When Al3MnSc3Si2 in No. 189 is calculated with LDA (remark: not the ground state), the mean density of states in a window of roughly ±0.2 eV centred on EF is 0.661 states/eV per atom, the spin polarization P close to the Fermi level is -61.95 % and the maximum local spin moment is 1.541 Bohr magnetons.

We ran PBEsol+DMFT on Pd2Co(001) in No. 12 (17.8 Å thick film) and found that its long-time d-shell moment in the paramagnet (maximum over sites) is 1.787 Bohr magnetons and its highest instantaneous on-site magnetic moment of the d electrons is 1.977 Bohr magnetons.

When Ni4W in No. 12 is calculated with optB86b-vdW, the mean density of states in a window of roughly ±0.4 eV centred on EF is 1.003 states/eV per atom.

We ran GAM on Se substituting for S (site 4 of 8) in Ta2NbWS8 in P3m1 (1 in 32) (remark: doubtful: it includes the strain energy of another functional's geometry) and found that its substitution energy is 0.41 eV.

When Li2K3CsSb2 in No. 6 is calculated with PBEsol+D3 (remark: doubtful: it includes the strain energy of another functional's geometry), the enthalpy of formation is -0.53 eV/atom.

When the (110) surface of AuCu2 in I4/mmm (6.5 Å film) is calculated with r²SCAN, the avg. NN distance rNN is 2.530 Å, the vertical distance between the film's topmost and bottommost nuclei is 4.409 Å and the shortest interatomic distance is 2.470 Å.

When Al4AgCo2(11-20) in No. 166 (7.0 Å thick film) is calculated with MS0 (remark: doubtful), the vacuum work function is 4.26 eV.

When neutral interstitial H (H_i) in CuRu6Ta5 in No. 71 (24-atom simulation cell) is calculated with SOGGA, the mean density of states in a window of roughly ±0.4 eV centred on EF is 0.586 states/eV per atom.

When Ga3AuSc2 in No. 156 is calculated with r²SCAN, the mean density of states in a window of roughly ±0.2 eV centred on EF is 0.224 states/eV per atom.

We ran SOGGA on Sn2PbGe2STe4 in P1 and found that its computed band gap is 0.45 eV.

We ran HSE on AlCr(110) in No. 74 (3.7 Å thick film) (remark: doubtful: it includes the strain energy of another functional's geometry) and found that its surface energy σ is 2.48 J/m2.

When a W-for-Mo substitution (WMo) in MoCu2Se4 in No. 121 (site fraction 1/5) is calculated with rVV10, the substitution energy is 0.19 eV.